Calculated properties

Formula & Space group & System & Theory & Remark & Result \\
\hline
tetragonal As3 Si1 Ti2 & No. 115 & tantalum at the titanium position, substitution level 1/8 & HSE06 hybrid DFT & - & density of states within about 0.4 eV of the Fermi level 0.260 states/eV per atom \\
hexagonal Ga1 Si1 Ti6 & No. 187 & neutral titanium vacancy defect (site 2 of 2), 24-atom simulation cell & r2SCAN meta-GGA & - & density of states within about 0.4 eV of the Fermi level 0.970 states/eV per atom \\
CaPt3Al2 & P6/mmm & - & r2SCAN meta-GGA & - & density of states within about 0.4 eV of the Fermi level 0.284 states/eV per atom \\
Y5Ir2 & - & (001) film, about 7 Å thick, with Co for the outermost Ir & HSE06 hybrid DFT & - & work function 3.02 eV \\
Ba2MgB2S6 & C2/m & (100) surface, 5.0 Å film & MGGAC & - & ionization potential 4.63 eV \\
tetragonal Al1 Ca2 Cu4 Zn3 & No. 115 & neutral copper-on-zinc antisite (4-fold site), 30-atom simulation cell & r2SCAN meta-GGA & - & mean outward shift of the defect site's first shell of neighbours -0.003 Å; largest shift of a host atom 0.102 Å \\
monoclinic Al1 Ga2 N4 Sc1 & No. 6 & lead at the scandium position, substitution level 1/4 & GGA-PBEsol & - & lattice constant a 5.268 Å; lattice constant b 3.234 Å; lattice constant c 5.659 Å; mean distance from the doped site to its 4 nearest neighbours 2.264 Å; change in volume per atom 1.976 % \\
monoclinic F1 Na1 O4 S1 Zn1 & No. 15 & selenium at the oxygen position (site 2 of 2), substitution level 1/16 & SevenNet-l3i5 (machine-learned potential) & - & substitution energy 3.04 eV \\
K3NaZn2Sn2 & Pm & neutral Na vacancy, 32-atom cell, from the pure elements & r2SCAN+rVV10 & doubtful: it includes the strain energy of another functional's geometry & formation energy 1.06 eV \\
tetragonal Co2 Mo1 Ni1 & No. 139 & neutral molybdenum-on-nickel antisite, 32-atom supercell, referenced to the pure elements & r2SCAN meta-GGA & doubtful: the cells may differ in a second way, such as a distortion that only some of them made, so their differences needn't come from the stated change & formation energy 0.61 eV \\
tetragonal Al1 Mg4 Pt5 & No. 123 & zinc at the aluminum position, substitution level 1/4 & GGA-PBEsol & - & density of states within about 0.4 eV of the Fermi level 0.243 states/eV per atom \\
cubic Ca6 O1 Sn2 & No. 225 & neutral tin vacancy defect, 36-atom simulation cell & TASK & doubtful: the moment doesn't fit the electron count, so bands are partly filled on this k-mesh & net spin moment of the cell 1.5 μB; largest spin moment on one atom 0.033 μB \\
cubic Ni1 Ru1 Sc2 (110) surface & No. 225 & 4.4 Å thin film & HISS & doubtful & work function 3.69 eV \\
tetragonal As4 Ni4 Ti3 & No. 121 & neutral interstitial helium, 33-atom supercell, referenced to the pure elements & r2SCAN meta-GGA & - & formation energy 0.92 eV \\
tetragonal Pd4 Zn5 Zr1 & No. 123 & neutral zirconium vacancy defect, 40-atom simulation cell & r2SCAN+SOC & - & density of states within about 0.4 eV of the Fermi level 0.433 states/eV per atom \\
tetragonal Ga2 Mo1 Nb2 & No. 127 & neutral niobium-on-gallium antisite, 30-atom simulation cell & GGA-PBEsol & - & density of states within about 0.4 eV of the Fermi level 0.531 states/eV per atom \\
alpha-Cs2CdI4 & P21/m & neutral I vacancy (5-fold site), 28-atom cell & DD-r2SCANH & - & theoretical widest gap near the Fermi level 2.898 eV; largest spin moment on one atom 0.236 μB \\
zinc-blende ZnTe & - & zirconium at the zinc position, substitution level 1/16 & PBEsol+SOC & doubtful: the moment doesn't fit the electron count, so bands are partly filled on this k-mesh & net spin moment of the cell 1.746 μB; largest spin moment on one atom 0.957 μB; largest orbital moment on one atom, in size 0.051 μB \\
Ta8Nb2C5 & P-1 & Mn substituting for Ta (site 1 of 4), 1 in 16 & HISS & - & density of states within about 0.4 eV of the Fermi level 0.202 states/eV per atom; spin polarisation near the Fermi level 16.53 %; net spin moment of the cell 3.513 μB; largest spin moment on one atom 3.819 μB \\
Mn3Au4 & I4/mmm & (110) surface, 9.3 Å film & GAM & not the ground state; doubtful: it includes the strain energy of another functional's geometry & surface energy 0.65 J/m2 \\
triple perovskite Ba$_{3}$CoTa$_{2}$O$_{9}$ & - & zirconium at the tantalum position, substitution level 1/4 & HSEsol & - & theoretical gap between filled and empty levels 0.000 eV; net spin moment of the cell 7 μB; largest spin moment on one atom 3.007 μB \\
orthorhombic Ba1 I1 Te1 & No. 71 & - & PBEsol+D3(BJ) & doubtful: it includes the strain energy of another functional's geometry & formation energy -1.64 eV/atom \\
monoclinic Ag1 Sn1 Te3 Y1 (100) surface & No. 11 & 8.5 Å thin film & HSE06 hybrid DFT & - & surface energy 0.32 J/m2 \\
β-LiAlH$_{4}$ (001) surface & - & 13.0 Å thin film & HSE06 hybrid DFT & - & ionization potential 7.25 eV \\
cubic Ag2 Ca1 In1 (110) surface & No. 225 & 4.9 Å thin film & HSEsol & - & theoretical band gap 0.00 eV \\
rhombohedral Ca1 Cd1 O6 Te1 Zn1 & No. 146 & - & CAM-B3LYP & - & volume 12.5 Å³/atom \\
orthorhombic Mo2 S1 Se3 & No. 31 & - & SCAN+rVV10 & - & volume 19.9 Å³/atom \\
orthorhombic Al2 As3 B1 & No. 44 & selenium at the arsenic position (next to 2 Al and 2 B), substitution level 1/27 & HSE06 hybrid DFT & - & theoretical widest gap near the Fermi level 0.776 eV; theoretical gap between filled and empty levels 0.535 eV; net spin moment of the cell 1 μB; largest spin moment on one atom 0.244 μB \\
monoclinic F2 I2 O6 Sn1 & No. 4 & neutral iodine vacancy defect (site 2 of 2), 44-atom simulation cell & r2SCAN+rVV10 & - & net spin moment of the cell 1 μB; largest spin moment on one atom 0.339 μB \\
orthorhombic Pt2 Sc1 & No. 70 & zinc at the platinum position (next to 6 Pt and 6 Sc), substitution level 1/16 & r2SCAN meta-GGA & - & density of states within about 0.4 eV of the Fermi level 0.257 states/eV per atom \\
monoclinic O6 Ta2 V1 (010) surface & No. 12 & 7.4 Å thin film & TM & - & largest spin moment on one atom 2.586 μB \\
tetragonal As1 Pd5 Pt1 & No. 123 & neutral palladium vacancy defect (11-fold site), 28-atom supercell, referenced to the pure elements & r2SCAN+SOC & doubtful: it includes the strain energy of another functional's geometry & formation energy 1.12 eV \\